First-principles data

ZrTa2C3 [Immm] was studied in r²SCAN+rVV10, where its density equals 11.66 g/cm³, its energy above competing phases equals 10 meV/atom, its cohesive energy equals 8.44 eV/atom and its states at Fermi level equals 0.27 per eV per atom.
Within r²SCAN+rVV10, K4Zr3Se6 [No. 166] is found to have a density of 4.21 g/cm³, an energy above competing phases of 89 meV/atom, a cohesive energy of 4.36 eV/atom and a states at Fermi level of 0.48 per eV per atom.
Li3FeAl2O6 [No. 122] was studied in r²SCAN+U, where its density equals 3.01 g/cm³ and its energy above competing phases equals 48 meV/atom.
Ni5AlSiTe2 [No. 107] was studied in r2SCAN, where its density equals 7.56 g/cm³, its energy above competing phases equals 101 meV/atom, its cohesive energy equals 4.34 eV/atom and its states at Fermi level equals 0.46 per eV per atom.
Within r2SCAN, VPt4Ag3 [R-3m] is found to have a density of 15.19 g/cm³, an energy above competing phases of 111 meV/atom, a cohesive energy of 4.67 eV/atom and a states at Fermi level of 0.58 per eV per atom.
Within r2SCAN, CoV(BO3)2 [R-3] is found to have a density of 4.28 g/cm³, an energy above competing phases of 40 meV/atom and a cohesive energy of 6.17 eV/atom.
BaLaAlTiO6 [No. 47] was studied in r2SCAN, where its density equals 6.27 g/cm³, its energy above competing phases equals 42 meV/atom and its cohesive energy equals 6.60 eV/atom.
Within r²SCAN+rVV10, Y3SiTe2 [No. 12] is found to have a density of 5.48 g/cm³, an energy above competing phases of 58 meV/atom, a cohesive energy of 5.21 eV/atom and a states at Fermi level of 0.33 per eV per atom.
Within r2SCAN, W5Ge2 [No. 139] is found to have a density of 16.32 g/cm³, a cohesive energy of 6.73 eV/atom and a states at Fermi level of 0.329 per eV per atom.
AcAl2N3 [Cmc21] was studied in r2SCAN, where its density equals 6.57 g/cm³, its energy above competing phases equals 36 meV/atom and its cohesive energy equals 5.69 eV/atom.
SiSe [No. 36] was studied in r²SCAN+rVV10, where its density equals 3.64 g/cm³ and its cohesive energy equals 4.09 eV/atom.
Within r2SCAN, ZrIr2Zn [P4/mmm] is found to have a density of 14.49 g/cm³, an energy above competing phases of -3 meV/atom, a cohesive energy of 6.09 eV/atom and a states at Fermi level of 0.21 per eV per atom.